First-principles data

SiTeH2 (P4/mmm) / rev-vdW-DF2 / lowest optical phonon at the zone centre (negative if imaginary) 39.39 cm⁻¹
ZrTaGe2 (Pmmm) / PET-OMAD-S (machine-learned potential) (remark: without LO-TO splitting) / top optical phonon 291 cm-1